Ti4GeSi (P4/mcc), (101) surface, 5.8 Å film by r²SCAN → average nearest-neighbour interatomic distance 2.568 Å, vertical distance between the film's topmost and bottommost nuclei 4.433 Å, minimum nearest-neighbour distance 2.521 Å
Mg5Au6Ga (C2/m), neutral Ga-on-Mg antisite (next to 8 Au), 24-atom cell by r²SCAN (remark: doubtful) → DOS near E<sub>F</sub> (about ±0.4 eV) 0.313 states/eV per atom
InSiTe3 (P-31m) by HISS → theoretical max. energy gap near E<sub>F</sub> 1.108 eV, theoretical electronic gap between occupied and empty levels 1.108 eV
SrGaAlSe4 (P4/nbm), (100) surface, 11.5 Å film by DFT-LDA → theoretical smallest valence-to-conduction band gap at the same k-point 2.088 eV